La2N3 (P-3m1) | r2SCAN | calculated E_g: 0.00 eV
Ag₄Cd₄Bi (#139) | HSE12s | density of states within about 0.2 eV of the Fermi energy: 0.248 states/eV per atom